Tl5Se2Br (I4/mcm): calculated and measured properties

### Formation energy
| source | value | notes |
|---|---|---|
| DFT (r2SCAN) | -0.589 eV/atom | calculated |
| HSE06+D3 | -0.509 eV/atom | calculated |
| r2SCAN+rVV10 | -0.572 eV/atom | calculated |
| expt. | -384.3 kJ/mol, or -0.4979 eV/atom | formation enthalpy, 298 K, EMF |